Computed values

compound; space group; method; remark; bulk modulus [GPa]
ordered Hg₀.₂Zn₀.₈S₀.₄Te₀.₆; R3m; PET-MAD-S 1.6 (machine-learned potential); -; 52
FeMn₃Co₂Pt₄; Amm2; PET-OMat-S (machine-learned potential); not the ground state; 155
NbW3; Immm; DFT (PBEsol); -; 287
BaCuSnSb; Cmcm; PET-MAD-S 1.6 (machine-learned potential); -; 51
Ir₂BiAsS₂; P2₁; DFT (PBEsol); -; 162
MgMnCu₂S₄; I-42m; PET-OMat-S (machine-learned potential); -; 67
ordered AlAs₀.₅Sb₀.₅; Pm; MACE-MPA-0 (machine-learned potential); -; 61
NaCdAs; F-43m; DFT (PBEsol); -; 45
AuInTe₂; Pccm; rVV10; -; 21
La3Pt3InSn2; Amm2; r2SCAN meta-GGA; -; 99
ordered Sn₀.₅Ge₀.₂₅Si₀.₂₅O₂; P2/m; DFT (PBEsol); -; 225
CsRbIn2O2; Cm; DFT (PBEsol); -; 24
ScBiTe₃; R3m; PET-OMAD-S+D3(BJ) (machine-learned potential); -; 47
GdBiO3; Cm; MACE-MPA-0 (machine-learned potential); -; 62
SrTeO₄; C2/c; DFT (PBEsol); -; 73
Cs₂ZnSnTe₄; I-42m; PET-MAD-S 1.6 (machine-learned potential); -; 18
La₃Ga₄; Immm; r2SCAN meta-GGA; -; 56
Sc₅CO₅; C2/m; MACE-MPA-0 (machine-learned potential); -; 157
CrPt2Al; P4/mmm; r2SCAN meta-GGA; -; 195
La3GaAl4O12; Cm; MACE-MPA-0+D3(BJ) (machine-learned potential); -; 112
YRu₂BP; Cmcm; DFT (PBEsol); -; 200
La₂Ni₂Ga; Cmmm; DFT (PBEsol); -; 75
BiSeCl; P2₁/m; HSE06+D3(BJ); -; 26
MgCd₃PdPtCu₆; R3m; PET-OMat-S (machine-learned potential); -; 109